Simulation summary

crystal; symmetry; functional; result
SrSn; Pnma; r2SCAN; "Sn 5s orbital occupancy per atom 1.6; occupied Sn 5s band centre relative to EF -7.48 eV; Sn 5p orbital occupancy per atom 3.6; occupied Sn 5p band centre relative to EF -2.17 eV"
InAgY₄; P4/mmm; r2SCAN; "Y 4d orbital occupancy per atom 2.1; occupied Y 4d band centre relative to EF -1.29 eV; Ag 4d orbital occupancy per atom 9.7; occupied Ag 4d band centre relative to EF -5.19 eV; In 5s orbital occupancy per atom 1.2; occupied In 5s band centre relative to EF -5.69 eV"
Tb₃NTe₃; P2₁/c; r²SCAN+rVV10; "Te 5p orbital occupancy per atom 4.6; tellurium 5p band centre (filled states only, valence band top at zero) -2.16 eV"
KLu5S8; C2/m; r²SCAN+rVV10; "K 3p orbital occupancy per atom 6.0; potassium 3p band centre (filled states only, valence band top at zero) -13.38 eV; Lu 5d orbital occupancy per atom 1.9; Lu 4f orbital occupancy per atom 14; lutetium 4f band centre (filled states only, valence band top at zero) -3.60 eV; S 3p orbital occupancy per atom 4.8"
TaMnBa₂O₆; C2/c; r²SCAN+U; "O 2p orbital occupancy per atom 5.1; oxygen 2p band centre (filled states only, valence band top at zero) -2.82 eV"
Pt₅ZrP; P4/mmm; r2SCAN; "Zr 4d orbital occupancy per atom 2.9; occupied Zr 4d band centre relative to EF -4.34 eV; Pt 5d orbital occupancy per atom 8.9; occupied Pt 5d band centre relative to EF -4.25 eV; P 3p orbital occupancy per atom 3.5; occupied P 3p band centre relative to EF -6.56 eV"
MgAgAu2Zn; P21/m; r2SCAN; "Ag 4d orbital occupancy per atom 9.9; occupied Ag 4d band centre relative to EF -5.24 eV; Au 5d orbital occupancy per atom 9.8; occupied Au 5d band centre relative to EF -4.92 eV; Zn 3d orbital occupancy per atom 10; occupied Zn 3d band centre relative to EF -7.85 eV"
U₃Rb₄Se₁₀; I4/mmm; r²SCAN+rVV10; "Rb 4p orbital occupancy per atom 6.0; occupied Rb 4p band centre relative to EF -10.39 eV; U 6d orbital occupancy per atom 2.8; U 5f orbital occupancy per atom 2.9; occupied U 5f band centre relative to EF -0.88 eV; Se 4p orbital occupancy per atom 4.4"
MnYbSi; Pnma; r2SCAN; "Si 3p orbital occupancy per atom 3.3; occupied Si 3p band centre relative to EF -2.61 eV"
Ir₂MnHf₄; R-3m; r2SCAN; "Hf 5d orbital occupancy per atom 3.0; occupied Hf 5d band centre relative to EF -2.58 eV; Mn 3d orbital occupancy per atom 6.1; occupied Mn 3d band centre relative to EF -1.04 eV; Ir 5d orbital occupancy per atom 7.9; occupied Ir 5d band centre relative to EF -3.65 eV"
AlSrGe₃; I4mm; r2SCAN; "Al 3p orbital occupancy per atom 2.2; occupied Al 3p band centre relative to EF -4.26 eV; Ge 4s orbital occupancy per atom 1.5; occupied Ge 4s band centre relative to EF -8.42 eV; Ge 4p orbital occupancy per atom 2.9; occupied Ge 4p band centre relative to EF -3.29 eV"
Na2CdSi2O6; Pmn21; r2SCAN; "Cd 4d orbital occupancy per atom 9.9; cadmium 4d band centre (filled states only, valence band top at zero) -6.05 eV; Si 3p orbital occupancy per atom 0.9; silicon 3p band centre (filled states only, valence band top at zero) -4.30 eV; O 2p orbital occupancy per atom 5.2; oxygen 2p band centre (filled states only, valence band top at zero) -2.45 eV"
PbSr₅Te₆; C2/m; r²SCAN+rVV10; "Pb 6s orbital occupancy per atom 2.0; lead 6s band centre (filled states only, valence band top at zero) -6.98 eV; Pb 6p orbital occupancy per atom 1.7; Te 5s orbital occupancy per atom 1.8; tellurium 5s band centre (filled states only, valence band top at zero) -9.71 eV; Te 5p orbital occupancy per atom 5.3"
PdPtZnAl; F-43m; r2SCAN; "Pd 4d orbital occupancy per atom 9.5; occupied Pd 4d band centre relative to EF -3.70 eV; Pt 5d orbital occupancy per atom 9.2; occupied Pt 5d band centre relative to EF -3.96 eV; Zn 3d orbital occupancy per atom 10; occupied Zn 3d band centre relative to EF -7.77 eV"
Zn₂Y₅Te₂; Cmce; r²SCAN+rVV10; "Y 4d orbital occupancy per atom 2.3; occupied Y 4d band centre relative to EF -1.91 eV; Zn 3d orbital occupancy per atom 9.9; occupied Zn 3d band centre relative to EF -6.96 eV; Te 5s orbital occupancy per atom 1.6; occupied Te 5s band centre relative to EF -12.58 eV"
Bi₄InMg₅; C2/m; r²SCAN+rVV10; "In 5s orbital occupancy per atom 1.5; occupied In 5s band centre relative to EF -4.63 eV; In 5p orbital occupancy per atom 1.6; Bi 6s orbital occupancy per atom 1.8; occupied Bi 6s band centre relative to EF -11.12 eV; Bi 6p orbital occupancy per atom 4.5"